First-principles data

Tl2ReCl2Br4(110) surface (No. 12), t_film = 5.7 Å
functional: HISS
remark: not the ground state
calculated energy band gap: 3.2 eV

MgIrAgIn (No. 216)
functional: HSE
calculated energy band gap: 0.0 eV

InSnTe (No. 166), free-standing 2D crystal, layer count 2
functional: SG4
remark: doubtful: the gap is so narrow that the bands may be crossed or inverted
calculated energy band gap: 0.1 eV

Al2Se3, (110) film, about 7 Å thick, with Te for the outermost Se
functional: HSEsol
calculated energy band gap: 2.6 eV

Sc5S6(010) surface (No. 12), t_film = 16.3 Å
functional: r²SCAN
calculated energy band gap: 0.0 eV

Al2SiS(110) surface (No. 122), t_film = 7.8 Å
functional: HSE
calculated energy band gap: 1.3 eV

IrCoGe4(101) surface (No. 123), t_film = 6.6 Å
functional: GGA-PBEsol
calculated energy band gap: 0.0 eV

PtPd2Te6 (R-3), (11-20) surface, 10.5 Å film
functional: HSE
calculated energy band gap: 0.0 eV

In4PAs3 (No. 31)
functional: OFR2
calculated energy band gap: 0.0 eV

Cd4ZnS5 (No. 44)
functional: HSE
calculated energy band gap: 2.3 eV

Ta3NbRu12 (No. 229)
functional: HSE
calculated energy band gap: 0.0 eV

Mg13Mn (C2/m)
functional: HSE
remark: not the ground state
calculated energy band gap: 0.0 eV

Y2HoCs3Se6 (No. 12)
functional: HSE
remark: doubtful
calculated energy band gap: 2.6 eV

Ba3Pd2Ge4 (C2/m), (110) surface, 4.0 Å film
functional: GGA-PBEsol
calculated energy band gap: 0.0 eV

La2Pd2Sn, slab model of the (100) surface, around 12 Å in thickness, indices relative to the ordered structure's axes
functional: r²SCAN
calculated energy band gap: 0.0 eV

ScInZnSe3(010) surface (No. 11), t_film = 3.9 Å
functional: GGA-PBEsol
calculated energy band gap: 1.9 eV

NiCu (C2/m), (001) surface, 12.7 Å film
functional: vdW-DF-cx
calculated energy band gap: 0.0 eV

Ti2InN(11-20) surface (No. 160), t_film = 7.6 Å
functional: r²SCAN
calculated energy band gap: 0.0 eV
observed: bulk Ti2InN (Cr2AlC type, P63/mmc): band gap = 0 eV (a metal, no gap)

MgTi4N5 (Immm), (001) surface, 22.4 Å film
functional: BEEF-vdW
calculated energy band gap: 0.0 eV

ScAlO3, slab model of the (010) surface, approximately 8 Å thick, indexed in the ordered unit cell, with Y on the outermost Sc sites
functional: HISS+SOC
calculated energy band gap: 5.1 eV

V11Cr(010) surface (No. 65), t_film = 12.5 Å
functional: r²SCAN
calculated energy band gap: 0.0 eV

NaBa2O6I (Fm-3m)
functional: LDA
calculated energy band gap: 2.6 eV

Ti2V2Mn (I4/mmm)
functional: WC
calculated energy band gap: 0.0 eV

Y4TeSSe4 (Cm)
functional: evGW@r²SCAN
calculated energy band gap: 2.6 eV

Co4Ni(010) surface (No. 71), t_film = 5.2 Å
functional: HSE12s
calculated energy band gap: 0.0 eV

VSnGe (No. 153)
functional: HSE
calculated energy band gap: 0.0 eV

V2ZnN (R-3m)
functional: LDA
calculated energy band gap: 0.0 eV

Nb3WMo8(001) surface (No. 71), t_film = 9.5 Å
functional: HSE
calculated energy band gap: 0.0 eV

Mg3Te2Se (Immm)
functional: MS-B86bl
calculated energy band gap: 0.8 eV

Zn3AsPO8 (No. 1)
functional: SCAN+rVV10
calculated energy band gap: 3.0 eV

Ca2LaNbO6 (No. 12)
functional: HSE
calculated energy band gap: 4.5 eV

NiAl2B2 (No. 127)
functional: HSE12+SOC
calculated energy band gap: 0.0 eV